First-principles data

According to DFT-r2SCAN, LaB₂O₄Cl (P1̄) has an average volume of lanthanum atoms by Bader partitioning of 18.3 Å³, an average volume of boron atoms by Bader partitioning of 1.5 Å³, an average volume of oxygen atoms by Bader partitioning of 14.2 Å³ and an average volume of chlorine atoms by Bader partitioning of 29.4 Å³.
At the DFT-r2SCAN level, ordered Ga₀.₈₁₂₅Al₀.₁₈₇₅ (P1) shows a Bader partial charge averaged over Ga sites of -0.19 e and a Bader partial charge averaged over Al sites of 0.80 e.
According to DFT-r2SCAN, Cs₂(H₃PO₄)(SeO₄) (P2₁/c) has a modulus of rigidity (G) of 7.2 GPa, an elastic modulus (E) of 19.3 GPa, a Poisson's ratio of 0.34, a crystal density of 3.42 g/cm3, a modulus of hydrostatic compression of 20.2 GPa and an elastic anisotropy index Aᵁ of 3.9.
According to DFT-r2SCAN, Cs₂Be₂O₃ (P2₁/c) has a 5p-projected electron count per Cs site in the occupied bands of 5.9, a band center ε_5p − E_VBM of occupied Cs states of -7.31 eV, a 2p-projected electron count per O site in the occupied bands of 5.2 and a band center ε_2p − E_VBM of occupied O states of -1.49 eV.
At the DFT-r2SCAN level, FeZnSb₂ (P3̄m1) shows a 3d-projected electron count per Fe site in the occupied bands of 6.8, a centroid of the occupied Fe 3d PDOS (EF = 0) of -2.96 eV, a 3d-projected electron count per Zn site in the occupied bands of 10, a centroid of the occupied Zn 3d PDOS (EF = 0) of -7.79 eV, a 5s-projected electron count per Sb site in the occupied bands of 1.8 and a centroid of the occupied Sb 5s PDOS (EF = 0) of -9.72 eV.
According to DFT-r2SCAN, Tl2IrF6 (I4/mmm) has a 2p-projected electron count per F site in the occupied bands of 5.5 and a band center ε_2p − E_VBM of occupied F states of -4.53 eV.
According to DFT-r2SCAN, half-Heusler MgCuSb (F4̄3m) has a 3d-projected electron count per Cu site in the occupied bands of 9.8, a centroid of the occupied Cu 3d PDOS (EF = 0) of -4.06 eV, a 5s-projected electron count per Sb site in the occupied bands of 1.8, a centroid of the occupied Sb 5s PDOS (EF = 0) of -10.25 eV, a 5p-projected electron count per Sb site in the occupied bands of 4.5 and a centroid of the occupied Sb 5p PDOS (EF = 0) of -3.70 eV.
According to DFT-r2SCAN, Sr2Au4Ga3Bi (P-4m2) has a Sr 4d projected DOS at the Fermi level (states/eV per Sr atom) of 0.46, an Au 5d projected DOS at the Fermi level (states/eV per Au atom) of 0.11, a Ga 4s projected DOS at the Fermi level (states/eV per Ga atom) of 0.10, a Ga 4p projected DOS at the Fermi level (states/eV per Ga atom) of 0.57, a Bi 6s projected DOS at the Fermi level (states/eV per Bi atom) of 0.075 and a Bi 6p projected DOS at the Fermi level (states/eV per Bi atom) of 0.43.
At the DFT-r2SCAN level, TiMoC₂ (R3̄m) shows a Mo quadrupolar coupling constant CQ (absolute value) of 2.97 MHz, a highest zero-field quadrupole resonance frequency of the Mo nuclei of 0.891 MHz, an EFG Vzz (C) of -0.25 ×10²¹ V/m² and an EFG asymmetry (C) of 0.00.
According to DFT-r2SCAN, U₂NpZrN₄ (P2/m) has a Drude plasma energy ħΩ_p of 2.11 eV, a root-mean-square Fermi velocity of 2.07 ×10⁵ m/s, a ρ0λ product of 24.7 ×10⁻¹⁶ Ω m², a min. plasma freq. of 1.68 eV, a largest principal plasma frequency of 2.50 eV and a ρλ product along the best axis of 18.2 ×10⁻¹⁶ Ω m².
At the DFT-r2SCAN level, Sc₂AlSnC (P4/mmm) shows an interband ε2 at 3 eV of 17 and an interband ε2 at 5 eV of 8.4.
At the r²SCAN+rVV10 level, BaSrSiSe₄ (P2₁/m) shows an elastic modulus c44 of 19.6 GPa, an elastic modulus c55 of 25.3 GPa, an elastic modulus c66 of 7.1 GPa, an elastic modulus c15 of -16.4 GPa, an elastic modulus c25 of 1.4 GPa and an elastic modulus c35 of 7.5 GPa.